Simulation summary

PBE0-D3(BJ) predicts that the gas-phase reaction In(allyl)3 → In(allyl)2 + allyl has a shortest In-C distance to the leaving ligand in the reactant of 2.193 Å, a longest In-C distance to the leaving ligand in the reactant of 3.698 Å, a total Wiberg-Mayer bond order to the leaving ligand of 0.86, a relaxed force constant of the bond that breaks of 162 N/m, a Bader charge on the leaving ligand in the reactant of -0.40 e and an electronic dissociation energy to unrelaxed fragments of 247 kJ/mol.
PBE0-D3(BJ) predicts that the gas-phase reaction In(allyl)Cl2 → InCl2 + allyl has a shortest In-C distance to the leaving ligand in the reactant of 2.157 Å, a longest In-C distance to the leaving ligand in the reactant of 3.854 Å, a total Wiberg-Mayer bond order to the leaving ligand of 0.90, a relaxed force constant of the bond that breaks of 177 N/m, a Bader charge on the leaving ligand in the reactant of -0.25 e and an electronic dissociation energy to unrelaxed fragments of 246 kJ/mol.